Computed values

Task: estimate the r2SCAN meta-GGA result for InAu$_{5}$Ge (P4/mmm).
Answer: mean atoms-in-molecules (AIM) charge on Au -0.30 e, mean atoms-in-molecules (AIM) charge on In 0.93 e and mean atoms-in-molecules (AIM) charge on Ge 0.58 e

Task: estimate the r2SCAN meta-GGA result for Al$_{4}$Ta$_{2}$Zr (I4/mmm).
Answer: calculated bandgap energy 0.00 eV

Q: What does r²SCAN+U+rVV10 give for Mn$_{3}$LiCs$_{4}$Br$_{12}$ (Im$\bar{3}$m)?
A: The NN Mn–Br separation is 2.59 Å, the NN Li–Br separation is 2.76 Å and the NN Cs–Br separation is 3.78 Å.

Task: estimate the r2SCAN meta-GGA result for BeLiN (P2$_{1}$/c).
Answer: shear modulus 70.6 GPa, tensile modulus 171 GPa, negative ratio of transverse to axial strain 0.21, ρ 1.97 g/cm3, K 89.9 GPa and universal elastic anisotropy index 1.8

Q: What does r2SCAN meta-GGA give for Ga$_{3}$PtPdBa (Cmcm)?
A: The R at λ = 450 nm is 55 %, the R at λ = 550 nm is 56 %, the R at λ = 633 nm is 51 % and the R at λ = 650 nm is 51 %.

Q: What does r²SCAN+rVV10 give for HgCeCsTe$_{3}$ (Cmcm)?
A: The mean atoms-in-molecules (AIM) charge on Cs is 0.78 e, the mean atoms-in-molecules (AIM) charge on Ce is 1.71 e, the mean atoms-in-molecules (AIM) charge on Hg is 0.02 e and the mean atoms-in-molecules (AIM) charge on Te is -0.84 e.

Task: estimate the r²SCAN+rVV10 result for C10H4N4S4 (P21/c).
Answer: NN C–H separation 1.08 Å, NN C–N separation 1.32 Å and NN C–S separation 1.71 Å

Task: estimate the r²SCAN+rVV10 result for ULiI$_{6}$ (C2).
Answer: calculated bandgap energy 1.06 eV

Task: estimate the r²SCAN+rVV10 result for MnBi$_{2}$Te$_{4}$ (C2/m).
Answer: calculated direct-gap volume deformation potential a$_{V}$ 1.53 eV, d ln M/d ln V 0.08 and K 30.5 GPa

Q: What does HSE06 hybrid DFT give for C18H16MnN5O4 (P-1)?
A: The calculated minimum direct energy gap is 3.11 eV.

Task: estimate the r2SCAN meta-GGA result for Cs2HgB9Se9 (P-1).
Answer: elastic stiffness C24 4.1 GPa, elastic stiffness C25 -2.6 GPa, elastic stiffness C26 -2.8 GPa, elastic stiffness C34 6.8 GPa, elastic stiffness C35 -5.7 GPa and elastic stiffness C36 -2.7 GPa

Q: What does r²SCAN+U+rVV10 give for VKRbCl$_{6}$ (C2)?
A: The electron effective mass m* is 9.00 m0.

Task: estimate the r2SCAN meta-GGA result for ZnNiCaGe$_{2}$ (I$\bar{4}$m2).
Answer: shear modulus 42.9 GPa, tensile modulus 111 GPa, negative ratio of transverse to axial strain 0.29, ρ 5.93 g/cm3, K 86.4 GPa and universal elastic anisotropy index 0.26

Q: What does r2SCAN meta-GGA give for InScNa$_{2}$Si$_{4}$O$_{12}$ (C2)?
A: The mean atoms-in-molecules (AIM) charge on Na is 0.89 e, the mean atoms-in-molecules (AIM) charge on Sc is 2.16 e, the mean atoms-in-molecules (AIM) charge on In is 2.06 e, the mean atoms-in-molecules (AIM) charge on Si is 3.33 e and the mean atoms-in-molecules (AIM) charge on O is -1.61 e.

Q: What does r2SCAN meta-GGA give for AlCr$_{2}$C (R$\bar{3}$m)?
A: The largest sphere-integrated spin magnetic moment is 1.75 μ_B.

Task: estimate the r2SCAN meta-GGA result for Pu$_{3}$UK$_{4}$O$_{12}$ (Immm).
Answer: ΔE$_{hull}$ 39 meV atom⁻¹, atomization energy per atom 5.53 eV atom⁻¹ and ρ 6.92 g/cm3